DFT results

formula & symmetry & theory & formation energy [eV per atom] & experiment \\
\hline
In2Ni7Si8O26 & No. 1 & r²SCAN+U & -2.33 & - \\
MnKO2 & No. 59 & r²SCAN+U & -1.95 & - \\
MgCa4Se3F4 & No. 166 & r²SCAN & -3.09 & - \\
W2ScRbO8 & No. 164 & r²SCAN & -2.69 & - \\
SnHgK2Te4 & No. 121 & r²SCAN+rVV10 & -0.69 & - \\
MgLi4S3 & No. 215 & r²SCAN+rVV10 & -1.15 & - \\
ordered Cs0.5Rb0.5AgH2 & No. 82 & r²SCAN & -0.12 & - \\
V2O5 & No. 146 & r²SCAN+U & -2.23 & V2O5 (Pmmn): formation enthalpy = -373 kcal/mol, or -2.311 eV/atom (298 K) \\